Calculated properties

Q: What does DFT (r2SCAN) give for BaCa4Ge3 in P4/mmm?
A: The average interband ε₂ between 800 and 2500 nm is 6.7.

Q: What does DFT (r2SCAN) give for Ti3Ni4Al in P4/mmm?
A: The average interband ε₂ between 800 and 2500 nm is 26.